Calculated properties

PdZrSe2 in P21/c; HSE06; calculated lowest direct bandgap 0.66 eV; calculated E_gap with SO coupling 0.64 eV; calculated direct band gap with SOC 0.64 eV
GdFeO3-type BiRhO₃; r2SCAN shifted to the HSE06 gap; refractive index at 589 nm for light polarized along a 4.23; refractive index at 589 nm for light polarized along b 3.64; refractive index n_c at 589 nm 3.74
TiNb₄C₄ in I4/m; r²SCAN; elastic stiffness C16 20.3 GPa
Na₃Sc₂AlSe₆ in C2/m; r²SCAN; ΔE_hull 36 meV per atom; cohesive energy E_c 4.11 eV atom⁻¹; density 4.08 g/cm³
C₁₃H₁₅Cl₂NO₃Ru in P1̄; r2SCAN+rVV10; electron effective mass along a direction 14° from [100] 6.1 mₑ; effective mass of electrons (13° from the normal to the a–c plane) 11 mₑ; effective electron mass at 3° to the ab-plane normal 23 mₑ
AgCrUS4 in Imma; r²SCAN; band center ε_5f − E_F of occupied U states -1.03 eV; number of electrons in occupied 3p states per S atom 4.6; band center ε_3p − E_F of occupied S states -3.67 eV
BaSr₂Ag₆ in P6/mmm; r²SCAN; electric field gradient (EFG) V_zz at barium nuclei 1.42 ×10²¹ V/m²; barium electric field gradient (EFG) asymmetry parameter 0.00; magnitude of C_Q(Ba) 8.11 MHz; max. NQR freq. (Ba) 4.06 MHz; electric field gradient (EFG) V_zz at strontium nuclei -0.84 ×10²¹ V/m²; strontium electric field gradient (EFG) asymmetry parameter 0.00
Na2SrMg(PO4)2 in C2/c; r²SCAN; band gap pressure coefficient 74.5 meV/GPa; calculated bandgap volume deformation potential α_V -6.62 eV; calculated V(∂E_g^dir/∂V) -6.49 eV; bulk modulus under hydrostatic loading 88.8 GPa
YNiTe₂ in P2/m; r2SCAN+rVV10; Bader volume averaged over Y sites 16.0 Å³; Bader volume averaged over Ni sites 15.4 Å³; Bader volume averaged over Te sites 35.9 Å³
TmAu in Cmcm; r²SCAN; elastic stiffness C11 119 GPa; elastic stiffness C12 70.0 GPa; elastic stiffness C13 76.0 GPa; elastic stiffness C22 157 GPa; elastic stiffness C23 90.1 GPa; elastic stiffness C33 143 GPa
Tl₂Ce₂NpS₆ in C2/m; r2SCAN+rVV10; ΔE_hull 69 meV per atom; cohesive energy E_c 5.04 eV atom⁻¹; density 5.70 g/cm³; formation energy per atom including spin-orbit coupling -1.659 eV atom⁻¹
Sr2InZrS5 in Cmc21; r²SCAN; shortest In–S bond length 2.40 angstrom; shortest Zr–S bond length 2.61 angstrom; shortest Sr–S bond length 2.94 angstrom
UScTc2 in P4/mmm; r²SCAN; U 6d contribution to N(E_F) in states per eV per U atom 0.19; U 5f contribution to N(E_F) in states per eV per U atom 1.65; Sc 3d contribution to N(E_F) in states per eV per Sc atom 0.36; Tc 4d contribution to N(E_F) in states per eV per Tc atom 0.36
La₄GePSe₂ in P2/m; r2SCAN+rVV10; CIE 1976 lightness 59; CIELAB a* (+ red, − green) 1; CIELAB b* (+ yellow, − blue) -6; C* 6
ScPd₈Ag₂ in C2/m; r²SCAN; unscreened intraband plasma energy 3.80 eV; lowest of the three principal unscreened plasma energies 3.32 eV; position of the lowest plasmon resonance 8.02 eV; localized surface plasmon resonance quality factor −ε_1/ε_2 at 633 nm 0.23; absorptance averaged over the solar spectrum in the opaque limit 37 %; visible light transmittance of a 10 nm film 20 %
TiTa4Ir5 in P4/mmm; r²SCAN; CIE 1976 lightness 76; CIELAB a* (+ red, − green) -2; CIELAB b* (+ yellow, − blue) -5; C* 6